First-principles data

Crystal & System & Method & Spin-up minus spin-down electron count in the atom's Voronoi cell [electrons] \\
\hline
diamond cubic Si & Fe_i–Ga_Si complex, charge +1, spin 2, about Cs symmetry, nucleus: Si with 4 Si at 2.36 to 2.42 Å and 1 Fe at 2.72 Å, 2.72 Å from the atom with the most spin & PBEsol on HSE06 geometries & 0.033 \\